DFT results

At the r2SCAN with half a core hole level, an O atom (neighbours Zn at 1.93 Å (which has 4 O), Ga at 2.00 Å (5 O), Zn at 2.01 Å (4 O), Zn at 2.04 Å (5 O)) in amorphous Ga-Zn mixed oxide with a molar Ga-to-Zn ratio of 1:2 (sample 5, generated by quenching, no defect introduced, smeared by 1 eV, energy axis anchored to the peak position measured for ZnO) (remark: such values missed their lab check; a learned potential made the glass) shows a leading-edge position of the O K-edge XAS at σ_abs = 0.25 Mb of 531.90 eV, a centroid energy of the O K-edge absorption spectrum between 528 and 548 eV of 539.20 eV, a 1st peak energy in O K-XANES (of 4 peaks) of 535.0 eV, an O K-edge XAS peak position (peak 2 of 4) of 538.6 eV, an O K-edge absorption peak energy (3rd of 4 peaks) of 541.3 eV and a location of the 4th of 4 maxima in the O K-edge absorption cross-section of 546.6 eV.
At the r2SCAN with half a core hole level, an O atom (neighbours Ga at 1.86 Å (which has 4 O), Zn at 1.88 Å (4 O), Zn at 1.98 Å (4 O)) in amorphous InGaZnO4 with a low mass density of 5.53 g cm⁻³ (sample 5, generated by quenching, no defect introduced, smeared by 1 eV, energy axis anchored to the peak position measured for ZnO) (remark: such values missed their lab check; a learned potential made the glass) shows a leading-edge position of the O K-edge XAS at σ_abs = 0.25 Mb of 532.19 eV, a centroid energy of the O K-edge absorption spectrum between 528 and 548 eV of 539.06 eV, a 1st peak energy in O K-XANES (of 3 peaks) of 536.4 eV, an O K-edge XAS peak position (peak 2 of 3) of 539.3 eV and an O K-edge absorption peak energy (3rd of 3 peaks) of 544.2 eV.